Calculated properties

Compound & Symmetry & System & Functional & Average isomer shift relative to CaSnO$_3$ or SnO$_2$ [mm/s] \\
\hline
Sn3Sb & C222 & 119Sn Mössbauer spectrum & r2SCAN+rVV10 & 2.54 \\
Cu$_2$Sn$_2$Th & P4/nmm, no. 129 & 119Sn Mössbauer spectrum & DFT (r2SCAN) & 1.72 \\
La$_8$SbSn$_5$ & I-4, no. 82 & 119Sn Mössbauer spectrum & DFT (r2SCAN) & 1.91 \\
InNi$_4$Sn$_3$Y$_2$ & P-4m2, no. 115 & 119Sn Mössbauer spectrum & DFT (r2SCAN) & 1.61 \\
InSn$_3$Ti$_{12}$ & Pmmm, no. 47 & 119Sn Mössbauer spectrum & DFT (r2SCAN) & 1.48 \\
AuBa$_2$Sn$_4$Zn$_3$ & P-4m2, no. 115 & 119Sn Mössbauer spectrum & DFT (r2SCAN) & 2.09 \\
BiInSn2Se5 & Cmc21 & 119Sn Mössbauer spectrum & r2SCAN+rVV10 & 3.58 \\
Ca$_2$GePd$_4$Sn$_3$ & P-4m2, no. 115 & 119Sn Mössbauer spectrum & DFT (r2SCAN) & 1.81 \\
ScPdSn & P-62m & 119Sn Mössbauer spectrum & DFT (r2SCAN) & 1.67 \\
Ni$_4$Sn$_{10}$Yb$_5$ & P4/mbm, no. 127 & 119Sn Mössbauer spectrum & DFT (r2SCAN) & 1.98 \\
ordered In$_{0.8}$Ga$_{0.2}$Sn & Cmmm, no. 65 & 119Sn Mössbauer spectrum & DFT (r2SCAN) & 2.87 \\
Ca$_3$N$_2$Sn$_2$ & P2$_1$/m, no. 11 & 119Sn Mössbauer spectrum & DFT (r2SCAN) & 2.11 \\
Ca$_2$CuPt$_3$Sn$_4$ & P-4m2, no. 115 & 119Sn Mössbauer spectrum & DFT (r2SCAN) & 1.66 \\
N$_2$Sn$_2$Sr$_3$ & P2$_1$/m, no. 11 & 119Sn Mössbauer spectrum & r2SCAN+rVV10 & 2.02 \\
Pd$_2$RhSc$_2$Sn$_3$Y & Amm2, no. 38 & 119Sn Mössbauer spectrum & DFT (r2SCAN) & 1.64 \\
Ce$_3$Sn$_5$ & Cmcm, no. 63 & 119Sn Mössbauer spectrum & DFT (r2SCAN) & 2.12 \\
Rb2Sn2(NH3) & P21/c & 119Sn Mössbauer spectrum & r2SCAN+rVV10 & 2.26 \\
Ca$_3$Cu$_2$Sn$_3$ & C2/m, no. 12 & 119Sn Mössbauer spectrum & DFT (r2SCAN) & 2.04 \\
Cu$_3$GaSn$_4$Sr$_2$ & P-4m2, no. 115 & 119Sn Mössbauer spectrum & DFT (r2SCAN) & 1.93 \\
C$_2$O$_{12}$P$_2$Sn$_4$ & P2$_1$/c, no. 14 & 119Sn Mössbauer spectrum & DFT (r2SCAN) & 3.37 \\
ordered In$_{2.5}$Ga$_{0.5}$Sn$_2$ & P4/mmm, no. 123 & 119Sn Mössbauer spectrum & DFT (r2SCAN) & 2.81 \\
Sr3Pd2Au2Sn4 & Immm & 119Sn Mössbauer spectrum & DFT (r2SCAN) & 1.83 \\
Hf3Cu4Sn4 & I-42m & 119Sn Mössbauer spectrum & DFT (r2SCAN) & 1.61 \\
LaPd$_2$Sn$_2$ & P2$_1$/m, no. 11 & 119Sn Mössbauer spectrum & DFT (r2SCAN) & 1.75 \\
Sn5Se6 & C2/m & 119Sn Mössbauer spectrum & r2SCAN+rVV10 & 3.23 \\
La4AlSn8 & Pmm2 & 119Sn Mössbauer spectrum & DFT (r2SCAN) & 2.21 \\
Ca$_2$Sn$_2$Zn & C2/m, no. 12 & 119Sn Mössbauer spectrum & DFT (r2SCAN) & 1.90 \\
Ho2Rh3Sn5 & Cmc21 & 119Sn Mössbauer spectrum & DFT (r2SCAN) & 1.78 \\
La2IrPt3Sn4 & P-4m2 & 119Sn Mössbauer spectrum & DFT (r2SCAN) & 1.55 \\
PdRh$_2$Sn$_4$ & R-3m, no. 166 & 119Sn Mössbauer spectrum & DFT (r2SCAN) & 1.87 \\
LaRhSn$_3$ & P2/m, no. 10 & 119Sn Mössbauer spectrum & DFT (r2SCAN) & 1.91 \\
NiPtSn$_2$Zr$_2$ & Pm, no. 6 & 119Sn Mössbauer spectrum & DFT (r2SCAN) & 1.50 \\